Zn-Ta-Ni compound ZnTaNi2 (space group P4/mmm) by DFT (r2SCAN) → elastic Debye temperature θD 355.1 K
HgPb2Se2Te (space group Cm) by DFT (r2SCAN) → elastic Debye temperature θD 143.3 K
HgKN3O6 (space group R3) by DFT (PBEsol) → elastic Debye temperature θD 173.4 K
Mg2AgF5 (space group Cmcm) by PBE0-1/3 → elastic Debye temperature θD 390.0 K
InCd2SbO6 (space group R3) by optPBE-vdW → elastic Debye temperature θD 410.9 K
La2InTe (lanthanum indium telluride) (space group R-3m) by DFT (PBEsol) → elastic Debye temperature θD 186.0 K
SrPbCuO2F2 (space group Cmcm) by DFT (PBEsol) → elastic Debye temperature θD 329.7 K
ScTiTaO6 (space group P-31c) by DFT (PBEsol) → elastic Debye temperature θD 576.1 K
Mo4Mn5CrFe2 (space group C2/m) by DFT (r2SCAN) → elastic Debye temperature θD 538.1 K
In6PSb5 (space group Pmm2) by PET-OMAD-S (machine-learned potential) → elastic Debye temperature θD 196.3 K
CdZr3Se (cadmium zirconium selenide) (space group Cmcm) by DFT (PBEsol) → elastic Debye temperature θD 264.4 K
Y2Co3RuGe4 (yttrium cobalt ruthenium germanide) (space group P-4m2) by DFT (r2SCAN) → elastic Debye temperature θD 402.1 K
Mg6Te5Se (space group C2/m) by DFT (r2SCAN) → elastic Debye temperature θD 307.5 K
Ni4HfSi3 (space group Cmm2) by DFT (PBEsol) → elastic Debye temperature θD 304.5 K
GaAlIn8P6As4 (space group C2) by PET-OMAD-S (machine-learned potential) → elastic Debye temperature θD 279.6 K
wurtzite SiGe by DFT (LDA) → elastic Debye temperature θD 469.5 K